AM05 gives TaCr7 (I4/mmm) a DOS within ~0.2 eV of E_F of 0.635 states/eV per atom.
PET-OMat-S+D3(BJ) (machine-learned potential) gives ZrSHCl (R3m, No. 160) (under uniaxial strain of +1.2% in the [1-100] direction) a lowest q = 0 optical phonon frequency ν_opt (minus sign if imaginary) of 181.5 cm-1.
PET-OMat-S (machine-learned potential) gives BaSr2ZrAl2O9 (P-3m1, No. 164) a mean atomic volume of 12.7 Å^3/atom.
DFT (PBEsol) gives Mn3Ge (I4/mmm, No. 139) (+1% biaxial strain parallel to (100)) (remark: not the ground state) a DOS within ~0.2 eV of E_F of 0.762 states/eV per atom, a mean magnitude of the group velocity on the Fermi surface of 2.561 10⁵ m/s, a spin polarization near E_F of -9.27 %, a largest local spin magnetic moment μ_spin of 1.795 Bohr magnetons, a strain energy E_s of 1.813 meV per atom and an average in-plane stress (σ_xx + σ_yy)/2 (tensile > 0) of 2.316 GPa. In experiments on unstrained Mn3Ge (D0_22, I4/mmm), the ordered moment is 1.9 μB (for Mn, 298 K, composition Mn3.4Ge, site II).